Calculated properties

crystal & space group & case & method & result & expt. \\
\hline
Ba₂PbSnO₆ & P4/mmm & - & PBE & lowest zone-center optical phonon frequency (negative if imaginary) -127.9 cm⁻¹ & - \\
wurtzite aluminum arsenide & - & - & LDA & lowest zone-center optical phonon frequency (negative if imaginary) 69.07 cm⁻¹ & - \\
hexagonal sodium antimonide & - & - & optB88-vdW & lowest zone-center optical phonon frequency (negative if imaginary) 46.97 cm⁻¹ & - \\
Ga4PAs3 & Amm2 & - & PET-OMat-S (machine-learned potential) & lowest zone-center optical phonon frequency (negative if imaginary) 56.52 cm⁻¹ & - \\
Hf₂CN & P4/mmm & -1.6% biaxial strain in the (001) plane & PBE & lowest zone-center optical phonon frequency (negative if imaginary) 157.1 cm⁻¹ & - \\
Ba₂TiTaO₆ & P4/mmm & +1.12% shear strain between [100] and [001] & SevenNet-0 (machine-learned potential) & lowest zone-center optical phonon frequency (negative if imaginary) 88.60 cm⁻¹ & - \\
CaMg₂Bi₂ & P-3m1 & +1% biaxial strain in the (0001) plane & PBE+D3(BJ) & lowest zone-center optical phonon frequency (negative if imaginary) 61.17 cm⁻¹ & - \\
calcite-type GaBO3 & R-3c & - & PBEsol & lowest zone-center optical phonon frequency (negative if imaginary) 214.7 cm⁻¹; ε_∞ (isotropic average) 3.715; long-wavelength index of refraction (isotropic average) 1.927; birefringence n_∥ − n_⊥ relative to the optic axis -0.113 & - \\
TaSSe & P3m1 & on the lattice of HfSSe & optB88-vdW & lowest zone-center optical phonon frequency (negative if imaginary) 92.79 cm⁻¹ & - \\
zinc-blende gallium nitride & - & -1.2% biaxial strain in the (110) plane & PBE & lowest zone-center optical phonon frequency (negative if imaginary) 525.7 cm⁻¹ & - \\
AlCl₃ (aluminum chloride) & - & two-dimensional (2D) nanosheet, +3% biaxial strain in its plane & r2SCAN & lowest zone-center optical phonon frequency (negative if imaginary) 101.2 cm⁻¹ & - \\
Al₂PAs & R3m & - & PBE+D3(BJ) & lowest zone-center optical phonon frequency (negative if imaginary) 85.91 cm⁻¹ & - \\
HgAl₃ & P-6m2 & - & LDA & lowest zone-center optical phonon frequency (negative if imaginary) 45.29 cm⁻¹ & - \\
Ga₄Te₃Se & P3m1 & - & PET-OMat-S+D3(BJ) (machine-learned potential) & lowest zone-center optical phonon frequency (negative if imaginary) 18.39 cm⁻¹ & - \\
TiVO₄ & Pc & - & PET-OMat-S (machine-learned potential) & lowest zone-center optical phonon frequency (negative if imaginary) 63.94 cm⁻¹ & - \\
PbSe (lead selenide) & - & two-dimensional (2D) nanosheet, +2% biaxial strain in its plane & GFN1-xTB (tight binding) & lowest zone-center optical phonon frequency (negative if imaginary) -35.80 cm⁻¹ & - \\
zinc-blende gallium antimonide & F-43m & -3% uniaxial strain along [111] & PBEsol & lowest zone-center optical phonon frequency (negative if imaginary) 222.5 cm⁻¹ & - \\
Li2AuSn & F-43m & - & PET-MAD-S 1.6 (machine-learned potential) & lowest zone-center optical phonon frequency (negative if imaginary) 112.1 cm⁻¹ & - \\
In7AlN8 & Pm & - & GFN1-xTB (tight binding) & lowest zone-center optical phonon frequency (negative if imaginary) 48.48 cm⁻¹ & - \\
PbSn₂Se₃ & P-3m1 & -4.5% uniaxial strain along [0001], other dimensions held & PBEsol & lowest zone-center optical phonon frequency (negative if imaginary) 61.13 cm⁻¹ & - \\
TiSi₂O₆ & C222 & - & PBEsol & lowest zone-center optical phonon frequency (negative if imaginary) -53.52 cm⁻¹ & - \\
Ga3PAs2 & Imm2 & - & SevenNet-l3i5 (machine-learned potential) & lowest zone-center optical phonon frequency (negative if imaginary) 82.57 cm⁻¹ & - \\
Li₆NBr₃ & Fm-3m & at 8 GPa & SevenNet-0 (machine-learned potential) & lowest zone-center optical phonon frequency (negative if imaginary) -237.7 cm⁻¹ & - \\
TaRuCoAl & P4mm & +1.5% biaxial strain in the (001) plane, other dimensions held & PBEsol & lowest zone-center optical phonon frequency (negative if imaginary) 133.1 cm⁻¹ & - \\
nitratine (sodium nitrate) & R-3c & - & PBEsol & lowest zone-center optical phonon frequency (negative if imaginary) 68.88 cm⁻¹; ε_∞ (isotropic average) 2.281; long-wavelength index of refraction (isotropic average) 1.510; birefringence n_∥ − n_⊥ relative to the optic axis -0.231 & refractive index = 1.5 (nitratine, at 589 nm, mean refractive index), size of the birefringence = 0.251 (soda-niter, single crystal, at 589 nm) \\
wurtzite AlN & P63mc & +1% uniaxial strain along [11-20] & PET-MAD-S 1.6 (machine-learned potential) & lowest zone-center optical phonon frequency (negative if imaginary) 248.6 cm⁻¹ & - \\
Zn₃S₂Se & I-4m2 & -1% biaxial strain in the (001) plane & PBEsol & lowest zone-center optical phonon frequency (negative if imaginary) 69.87 cm⁻¹ & - \\
GeSi₇ & P-43m & -1.5% biaxial strain in the (001) plane & Tersoff (force field) & lowest zone-center optical phonon frequency (negative if imaginary) 198.4 cm⁻¹ & - \\
delta1-molybdenum mononitride & - & -3% biaxial strain in the (10-10) plane & SevenNet-0 (machine-learned potential) & lowest zone-center optical phonon frequency (negative if imaginary) 282.2 cm⁻¹ & - \\
La₂PdSi₆ & Amm2 & - & PET-OMat-S (machine-learned potential) & lowest zone-center optical phonon frequency (negative if imaginary) -184.9 cm⁻¹ & - \\
HfTi₂TaSi₈ & Pm & - & PET-OMAD-S (machine-learned potential) & lowest zone-center optical phonon frequency (negative if imaginary) 116.6 cm⁻¹ & - \\
SnSi₅ & Imm2 & - & PBEsol & lowest zone-center optical phonon frequency (negative if imaginary) 83.97 cm⁻¹ & - \\